Computed values

Within PET-MAD-S 1.6 (machine-learned potential), half-Heusler IrNbGe is found to have a shear modulus (VRH average) of 78.59 GPa, a Hill Young's modulus E<sub>H</sub> of 203.9 GPa, a C11 of 242.1 GPa, a C12 of 130.0 GPa, a C44 of 98.56 GPa and a Poisson's ratio (Voigt–Reuss–Hill average) of 0.297.